AlRu₂Ti in P4/mmm, neutral missing Ru atom, vs. pure elements, 32 atoms/cell by r²SCAN+rVV10 (remark: doubtful: it includes the strain energy of another functional's geometry) => E_form 2.63 eV
Ti8ZnSb2 in P-1, neutral Zn-on-Ti antisite (site 1 of 4), 33-atom cell, from the pure elements by HSE06 (remark: doubtful: it includes the strain energy of another functional's geometry) => E_form 0.26 eV
CN₂Ta₂W in P3m1, neutral Ta-on-W antisite defect, vs. pure elements, 24 atoms/cell by PBEsol => E_form -0.86 eV
Bi₂O₅Sr₂ in P2₁/c, neutral missing O atom (site 2 of 3), vs. pure elements, 36 atoms/cell by HSE06 (remark: doubtful: it includes the strain energy of another functional's geometry) => E_form 3.37 eV
Ca₂NiRh₃ in R-3m, neutral H interstitial defect, vs. pure elements, 24 atoms/cell by PBEsol => E_form -0.39 eV
Ge₂IrMg₄Pd in P-6m2, neutral missing Pd atom, vs. pure elements, 32 atoms/cell by HSE06 (remark: doubtful: it includes the strain energy of another functional's geometry) => E_form 3.13 eV
BaCuN in P42/mmc, neutral N vacancy, 24-atom cell, from the pure elements by PBEsol => E_form 1.80 eV
WPt6Ni in P4/mmm, neutral Ni vacancy, 32-atom cell, from the pure elements by PBEsol => E_form 0.63 eV
BaCu₃Ni₂ in Cmcm, neutral missing Ba atom, vs. pure elements, 24 atoms/cell by PBEsol => E_form 2.81 eV
In₂NP in Cm, neutral missing P atom (site 2 of 3), vs. pure elements, 36 atoms/cell by PBEsol => E_form 1.15 eV
AlBaHSn in P3m1, neutral missing Sn atom, vs. pure elements, 36 atoms/cell by LDA (remark: doubtful: it includes the strain energy of another functional's geometry) => E_form 2.89 eV
Al₉NbTaW in Fmm2, neutral Ta-on-Al antisite defect (next to 8 Al, 1 Nb, 1 Ta and 2 W), vs. pure elements, 36 atoms/cell by r2SCAN => E_form 0.74 eV
BaGe₂YZn₂ in P6₃/mmc, neutral missing Y atom, vs. pure elements, 36 atoms/cell by HSE06 (remark: doubtful: it includes the strain energy of another functional's geometry) => E_form 3.00 eV
BaPdSn in P213, neutral H interstitial, 24-atom cell, from the pure elements by PBEsol => E_form -0.20 eV
TaSn2Se6, neutral Se vacancy (next to 1 Sn and 2 Ta) in a sheet, 27-atom cell, from the pure elements by HSE06 (remark: doubtful: it includes the strain energy of another functional's geometry) => E_form 1.34 eV
Sc3PtC in Imma, neutral Pt-on-Sc antisite (15-fold site), 30-atom cell, from the pure elements by LDA (remark: doubtful: it includes the strain energy of another functional's geometry) => E_form 0.38 eV
Zr2PdAu3 in P4mm, neutral Zr-on-Au antisite (next to 5 Au and 5 Zr), 24-atom cell, from the pure elements by r²SCAN+SOC => E_form 2.13 eV
Hf₂NZr in Pnna, neutral Zr self-interstitial, vs. pure elements, 32 atoms/cell by HSE06 (remark: doubtful: it includes the strain energy of another functional's geometry) => E_form 4.71 eV
In₃Ti₅ in Cmmm, neutral In self-interstitial, 32-site supercell, μ_In at the In-rich limit by rMS-RPBEl (remark: doubtful: it includes the strain energy of another functional's geometry) => E_form 3.76 eV
FeMnNi₁₂Pt₂ in P4/mmm, neutral H interstitial defect, vs. pure elements, 32 atoms/cell by SOGGA11 (remark: doubtful: it includes the strain energy of another functional's geometry) => E_form 0.40 eV
BC₄KN₄ in I4₁/a, neutral C self-interstitial, vs. pure elements, 40 atoms/cell by SOGGA11 (remark: doubtful: it includes the strain energy of another functional's geometry) => E_form 3.25 eV
CaPPt in P-3m1, neutral missing P atom, vs. pure elements, 54 atoms/cell by r2SCAN (remark: doubtful) => E_form 3.16 eV
CuLiO₄Sr₂ in P4/mmm, neutral missing Cu atom, vs. pure elements, 32 atoms/cell by r2SCAN => E_form 5.07 eV
YAu3Ga2 in P-1, neutral Ga vacancy (next to 5 Au), 24-atom cell, from the pure elements by HSE06 (remark: doubtful: it includes the strain energy of another functional's geometry) => E_form 1.19 eV